Calculated properties

At the r²SCAN+rVV10 level, C18H20CuN4O6 (P-1) shows a magnetisation of 0.026 T.
At the r²SCAN level, Ag2ZnIn2 (C2/c) shows an interband ε2 (0.5 eV) of 123, an interband ε2 (0.75 eV) of 80, an interband ε2 (1 eV) of 57, an interband ε2 (1.25 eV) of 42, an interband ε2 (1.5 eV) of 33 and an interband ε2 (2 eV) of 18.
At the r²SCAN level, the Sc-Co-Ag compound Sc4Co2Ag (R-3m) shows a magnetic moment of 0.0 μB per atom.
At the r²SCAN level, C14 Laves phase ThMn2 (P63/mmc) (remark: metallic, and in good metals electrons carry most of the heat) shows a bulk over shear modulus of 1.24, a longitudinal sound speed of 3.69 km/s, a transverse sound speed of 2.30 km/s, a mean sound speed of 2.54 km/s, a Debye temperature of 276 K and a minimum lattice thermal conductivity of 0.62 W/(m K).